First-principles data

the gas-phase dissociative electron attachment e⁻ + FeF2 → FeF⁻ + F / ωB97M-V//ωB97X-D3(BJ) (remark: not checked against measurements) / thermodynamic threshold (T = 0 K): 4.28 eV
the gas-phase dissociative electron attachment e⁻ + Fe(C6H6) → Fe⁻ + C6H6 / CCSD(T)//ωB97X-D3(BJ) (remark: not checked against measurements; some of this molecule's thresholds have a large triples correction) / thermodynamic threshold (T = 0 K): 0.89 eV
gas-phase dissociative electron attachment e⁻ + Si(iPr)F3 → Si(iPr)F2⁻ + F / PBE0-D3(BJ)//ωB97X-D3(BJ) (remark: not checked against measurements) / thermodynamic threshold (T = 0 K): 5.20 eV
gas-phase dissociative electron attachment e⁻ + Si(nBu)Cl2 → Si(nBu)Cl + Cl⁻ / r2SCAN-D4//ωB97X-D3(BJ) (remark: not checked against measurements) / thermodynamic threshold (T = 0 K): 0.09 eV